crystal  space group  case  theory  remark  result
cubic aluminum arsenide  -  Va_As-Te_As associate, charge 0, atom: As with 4 Al at 2.44 to 2.46 Å, 4.1 Å from the defect  HSE06 ΔSCF on r2SCAN geometries  such values missed their lab check; one k-point can split like atoms by about 0.3 eV  core-level As 3d binding-energy shift (relative to the perfect crystal) -0.20 eV
HfO2 on (110) GaAs  -  As atom (bonded to 3 Ga at 2.42 to 2.46 Å; 0.0 Å from the defect's centre; 0.7 Å into the GaAs from the interface) at an As dangling bond (backed by three Ga) (charge -1; 0.7 Å into the GaAs from the interface) in a stack  HSE06 ΔSCF  atoms' shifts narrowly missed their lab check; one small model of the interface  core-level As 3d binding-energy shift (relative to the same atom without the defect) -1.28 eV
cubic boron arsenide  F-43m, No. 216  Be_B defect, charge -1, atom: As with 3 B at 2.06 Å and 1 Be at 2.13 Å, 2.1 Å from the defect  HSE06 ΔSCF on r2SCAN geometries  such values missed their lab check; one k-point can split like atoms by about 0.3 eV  core-level As 3d binding-energy shift (relative to the perfect crystal) -1.05 eV
zinc-blende gallium(III) arsenide  -  N_As-Ga_As associate, charge -2, atom: As with 4 Ga at 2.42 to 2.57 Å, 3.9 Å from the defect  r2SCAN ΔSCF  such values missed their lab check; one k-point can split like atoms by about 0.3 eV  core-level As 3d binding-energy shift (relative to the perfect crystal) -0.62 eV; initial-state part of the As 3d shift (relative to the perfect crystal) -0.58 eV; final-state (screening) part of the As 3d shift (relative to the perfect crystal) -0.04 eV
Al2O3 on arsenic-terminated (001) In0.5Ga0.5As  -  As atom (bonded to 1 Ga at 2.41 Å, 1 Al at 2.56 Å and 1 In at 2.69 Å; 4.2 Å from the defect's centre; 0.6 Å into the In0.5Ga0.5As from the interface) at an As dangling bond (backed by one As, one Ga and one In) with S in place of the As (charge -2; 1.0 Å into the In0.5Ga0.5As from the interface) in a stack  PBEsol ΔSCF on HSE06 geometries  atoms' shifts narrowly missed their lab check; one small model of the interface; the alloy is an ordered stand-in; includes a wider rearrangement of the stack  core-level As 3d binding-energy shift (relative to the same atom without the defect) -1.00 eV; initial-state part of the As 3d shift (relative to the same atom without the defect) -1.04 eV; final-state (screening) part of the As 3d shift (relative to the same atom without the defect) 0.04 eV
CuAu-I ordered InGaAs2  P-4m2  Cd on Ga's site, In and Ga in alternate (001) planes (the real alloy is mostly random), charge -1, atom: As with 1 Ga at 2.42 Å, 2 In at 2.59 Å and 1 Cd at 2.62 Å, 2.6 Å from the defect  PBEsol ΔSCF on r2SCAN geometries  such values missed their lab check; one k-point can split like atoms by about 0.3 eV  core-level As 3d binding-energy shift (relative to the perfect crystal) -0.48 eV
Al0.25Ga0.75As grown pseudomorphically on GaAs(001)  -  As atom (bonded to 1 Al at 2.42 Å and 3 Ga at 2.45 to 2.49 Å; 4.1 Å from the defect's centre; 4.9 Å into the Al0.25Ga0.75As from the interface) at Ga on As's site (charge -2; 5.0 Å into the Al0.25Ga0.75As from the interface) in a stack  HSE06 ΔSCF  atoms' shifts narrowly missed their lab check; one small model of the interface; the alloy is an ordered stand-in  core-level As 3d binding-energy shift (relative to the same atom without the defect) -0.64 eV